DFT results

Within PBEsol, Y2W2Se9 (space group P-1) is found to have a lowest Γ-point phonon frequency excluding acoustic modes (imaginary reported as negative) of 31.61 cm^-1.

Ba2SrCaSb2 (space group P-4m2) was studied in optB88-vdW, where its lowest Γ-point phonon frequency excluding acoustic modes (imaginary reported as negative) equals 41.32 cm^-1.

KYLuF7 (space group Amm2) was studied in PBEsol, where its lowest Γ-point phonon frequency excluding acoustic modes (imaginary reported as negative) equals 11.67 cm^-1, its average ε∞ equals 2.196 and its zero-frequency electronic refractive index (directional average) equals 1.482.

Within HSE12, AgAuIn2 (space group P4/mmm) (at 10 GPa) is found to have a lowest Γ-point phonon frequency excluding acoustic modes (imaginary reported as negative) of 71.91 cm^-1.

Ba2N2F (space group C2/c) (-1% biaxial strain in the (001) plane) was studied in PET-MAD-S 1.6 (machine-learned potential), where its lowest Γ-point phonon frequency excluding acoustic modes (imaginary reported as negative) equals 62.73 cm^-1.

moly disilicide (space group P4/mmm) was studied in SevenNet-l3i5 (machine-learned potential), where its lowest Γ-point phonon frequency excluding acoustic modes (imaginary reported as negative) equals 206.6 cm^-1.

VNb2W3 (space group P4/mmm) was studied in PBEsol, where its lowest Γ-point phonon frequency excluding acoustic modes (imaginary reported as negative) equals 72.03 cm^-1.

Within PBEsol, RbCdClBr2 (space group P21/m) is found to have a lowest Γ-point phonon frequency excluding acoustic modes (imaginary reported as negative) of 36.91 cm^-1, an average ε∞ of 3.352 and a zero-frequency electronic refractive index (directional average) of 1.831.

Ba4Tl3InBi4 (space group Cm) (on the lattice of Ba4Tl3InSb4) was studied in r²SCAN, where its lowest Γ-point phonon frequency excluding acoustic modes (imaginary reported as negative) equals 34.02 cm^-1.

TiHf2Ga (space group P4/mmm) was studied in PBEsol, where its lowest Γ-point phonon frequency excluding acoustic modes (imaginary reported as negative) equals 127.5 cm^-1, its ab-plane electron-phonon resistivity at 300 K equals 33.62 μΩ cm, its e-ph resistivity at 300 K (I ∥ c) equals 34.09 μΩ cm, its λep equals 0.419 and its 300 K electron mean free path equals 4.009 nm.

Within r²SCAN, SrAl4O7 (space group C2/c) (-1% biaxial strain in the (001) plane) is found to have a lowest Γ-point phonon frequency excluding acoustic modes (imaginary reported as negative) of 97.22 cm^-1, an average ε∞ of 2.666 and a zero-frequency electronic refractive index (directional average) of 1.633. Experiment gives unstrained SrAl4O7 (C2/c) a refractive index of 1.614 (at 589 nm, least principal value).

Within PET-OMat-S (machine-learned potential), manganese aluminium boride MAB phase (+2% uniaxial strain along [100], other dimensions held) is found to have a lowest Γ-point phonon frequency excluding acoustic modes (imaginary reported as negative) of 213.2 cm^-1.